r2SCAN+rVV10 gives the band of the torsion of OH bonded to Hf (one mode per cell) at the reacting site before the step O-Hf(C5H5)(NMe2)(OH)* + H2O → O-Hf(C5H5)(OH)2* + HNMe2 (earlier: HfCp(NMe2)3 binds at O-H and loses NMe2 as HNMe2, then H2O replaces the grafted group's NMe2 with OH, releasing HNMe2) on SiO$_{2}$(101) (α-cristobalite, 4.9 single silanols/nm²) (1.6 nm² supercell) (remark: less sure, as it couples to atoms that were held) a share of the named motion in the band of 77 %.